Simulation summary

Calculations on Y₄Rh₃O₆H₂Se₂S₂ [P3̄m1, trigonal] with r2SCAN+D4 yield a volume of 14.2 A^3/atom.
With r²SCAN, we obtain for CaRhTeO6 [P312] a volume of 13.0 A^3/atom.
Calculations on GaOs₄NbHf₂ [P4/mmm, tetragonal] with r²SCAN yield a volume of 16.0 A^3/atom.
With r²SCAN, we obtain for Zn3Al3O8 [R-3m] a volume of 9.7 A^3/atom.
With HSE06, we obtain for NbIrBa₂O₆ [Fm3̄m, cubic] a volume of 13.2 A^3/atom.
With r2SCAN+rVV10, we obtain for Li3SbS4 [Pmn21] a volume of 21.6 A^3/atom.
With r²SCAN, we obtain for PbVNi₂ [I4/mmm, tetragonal] a volume of 16.9 A^3/atom.
With r2SCAN+rVV10, we obtain for GaIn₂Cu₃Se₆ [C2, monoclinic] a volume of 23.3 A^3/atom.
Calculations on TaKN₂ [I4̄2d, tetragonal] with r²SCAN yield a volume of 18.4 A^3/atom.
Calculations on Pt₂AsP₃ [P2₁, monoclinic] with r²SCAN yield a volume of 16.2 A^3/atom.
Calculations on Ir₂N [P3̄m1, trigonal] with r2SCAN+rVV10 yield a volume of 12.2 A^3/atom.
Calculations on Ti9In4C6 [P3m1] with r²SCAN yield a volume of 14.0 A^3/atom.
Calculations on Be₂ZnTe₃ [Cmc2₁, orthorhombic] with r2SCAN+rVV10 yield a volume of 24.1 A^3/atom.
Calculations on GaIr₃ [P6₃/mmc, hexagonal] with r²SCAN yield a volume of 14.2 A^3/atom.
Calculations on Bi₂GeWO₈ [P1̄, triclinic] with r²SCAN yield a volume of 12.6 A^3/atom.
Calculations on YCa₁₅TlSi₇O₃₂ [Pm, monoclinic] with PBE0 yield a volume of 14.0 A^3/atom.